Computed values

(131) KLa2CuSe4 surface [Cmcm, No. 63] by r2SCAN+rVV10 => surface energy 0.61 J/m2
(20-21) ScRuGe surface [P-62m, No. 189] by DFT (r2SCAN) => surface energy 1.94 J/m2
(10-11) rubidium disulfide surface [P-62m, No. 189] by DFT (r2SCAN) => surface energy 0.25 J/m2
zinc-blende CdTe [F-43m] by r2SCAN+rVV10 => density 5.75 g/cm³, cohesive energy 2.43 eV/atom; vs experiment: density 5.87 g/cm³ (cubic, 300 K), cohesive energy 2.06 eV per atom (heats of formation)
NaB3S5 [P1, No. 1] by diffusion Monte Carlo on cohesion (with LDA's fixed nodes, against r2SCAN+rVV10) => correction by diffusion Monte Carlo to the cohesive energy -0.15 eV per atom
Sr3Zr2O7 [Ccce, No. 68] by G0W0@r2SCAN (with r2SCAN's spin-orbit coupling added) => computed least direct gap by G0W0 with spin-orbit coupling 6.12 eV, computed excess of the least direct gap over the band gap by G0W0 with spin-orbit coupling 0.04 eV
BaInAlTe4 [I222, No. 23] by hybrid DFT (HSE06) => computed band gap 1.85 eV
LiCaSb [F-43m, No. 216] by AFQMC on cohesion (against r2SCAN) => correction by AFQMC to the cohesive energy 0.00 eV per atom
(100) Pd4InSi surface [Pnma, No. 62] by DFT (r2SCAN) => work function 4.45 eV
Sr2VO(PO4)2 [Cc, No. 9] by r2SCAN+U (remark: the magnetic order is undecided) => largest atomic moment 0.75 μB, magnetisation 0.07 T, lead of parallel spins over the best other order 0.0 meV per magnetic atom
(001) Ba13Nb14O42 surface [P-1, No. 2] by DFT (r2SCAN) => surface energy 1.32 J/m2
Cs2V4O9 [I-42d, No. 122], u: 7.8, double counting: following, bands: r2scan, kelvin: 600 by r2SCAN+DMFT at 600 K with U = 7.8 eV => magnetic ions' share of the states at the poorer edge of the gap by DMFT, taken as 0 if there is no gap or a wide band sets it 85 %